Calculated properties

Compound & System & Theory & Remark & Result \\
\hline
parallel bilayer of PtSe2 on GaSe in AbbA AbC stacking & stacking order: bottom → top, anions: uppercase, in-plane lattices: strained to match & optB86b-vdW & not checked against measurements; sensitive to the choice of valence shells & energy relative to AbbA BcA stacking 85.21 meV per unit cell; interlayer spacing between the facing atomic planes 3.779 Å \\
parallel heterobilayer of HfSe$_{2}$ on GaSe with AbbA CaB stacking & stacking order: bottom → top, anions: uppercase, in-plane lattices: strained to match & LDA & not checked against measurements & energy relative to AbbA BcA stacking 21.12 meV per unit cell; interlayer spacing between the facing atomic planes 3.078 Å; electrostatic potential step (vacuum above minus below) 43.0 mV; interlayer shear mode of rigid layers 10.4 cm-1; interlayer breathing mode of rigid layers 26.0 cm-1 \\
parallel heterobilayer of PtS$_{2}$ on GaS with AbbA CaB stacking & stacking order: bottom → top, anions: uppercase, in-plane lattices: strained to match & rev-vdW-DF2 & not checked against measurements; sensitive to the choice of valence shells & energy relative to AbbA BcA stacking 3.61 meV per unit cell; interlayer spacing between the facing atomic planes 3.000 Å \\
a parallel bilayer of CdBr2 on InSe with its upper layer shifted 7/12 of the cell's long diagonal from AbbA AbC stacking & sites lettered from the bottom, anions in capitals, strained to a common lattice, AbbA BcA is at 1/3 & r2SCAN+rVV10 & not checked against measurements & energy relative to AbbA BcA stacking 9.22 meV per unit cell; interlayer spacing between the facing atomic planes 3.252 Å; electrostatic potential step (vacuum above minus below) 63.3 mV \\
parallel bilayer of SnS2 on GaSe midway between AbbA BcA and AbbA CaB stacking & stacking order: bottom → top, anions: uppercase, in-plane lattices: strained to match & LDA & not checked against measurements & energy relative to AbbA BcA stacking 22.08 meV per unit cell; interlayer spacing between the facing atomic planes 3.087 Å; electrostatic potential step (vacuum above minus below) -101.5 mV \\
parallel bilayer of ZrSe2 on GaSe midway between AbbA BcA and AbbA CaB stacking & stacking order: bottom → top, anions: uppercase, in-plane lattices: strained to match & r2SCAN+rVV10 & not checked against measurements & energy relative to AbbA BcA stacking 20.40 meV per unit cell; interlayer spacing between the facing atomic planes 3.317 Å; electrostatic potential step (vacuum above minus below) -64.9 mV \\
parallel heterobilayer of SnS$_{2}$ on GaS with AbbA CaB stacking & stacking order: bottom → top, anions: uppercase, in-plane lattices: strained to match & rev-vdW-DF2 & not checked against measurements; sensitive to the choice of valence shells & energy relative to AbbA BcA stacking 2.99 meV per unit cell; interlayer spacing between the facing atomic planes 3.054 Å \\
a parallel bilayer of CdI2-type CaCl2 on InSe in AbbA AbC stacking & sites lettered from the bottom, anions in capitals, strained to a common lattice & HSE06-D3(BJ) on r2SCAN+rVV10 geometries & not checked against measurements; sensitive to the layer spacing, which this method didn't relax & energy relative to AbbA BcA stacking 99.82 meV per unit cell \\
a parallel bilayer of HfS2 on GaS midway between AbbA BcA and AbbA CaB stacking & sites lettered from the bottom, anions in capitals, strained to a common lattice & r2SCAN+rVV10 & not checked against measurements & energy relative to AbbA BcA stacking 17.77 meV per unit cell; interlayer spacing between the facing atomic planes 3.226 Å; electrostatic potential step (vacuum above minus below) -25.1 mV \\
parallel heterobilayer of SnSe$_{2}$ on GaSe with AbbA CaB stacking & stacking order: bottom → top, anions: uppercase, in-plane lattices: strained to match & HSE06-D3(BJ) on r2SCAN+rVV10 geometries & not checked against measurements; sensitive to the layer spacing, which this method didn't relax & energy relative to AbbA BcA stacking 4.81 meV per unit cell \\
a parallel bilayer of ZrS2 on GaSe with its upper layer shifted 5/6 of the cell's long diagonal from AbbA AbC stacking & sites lettered from the bottom, anions in capitals, strained to a common lattice, AbbA BcA is at 1/3 & r2SCAN+rVV10 & not checked against measurements & energy relative to AbbA BcA stacking 45.73 meV per unit cell; interlayer spacing between the facing atomic planes 3.497 Å; electrostatic potential step (vacuum above minus below) -99.7 mV \\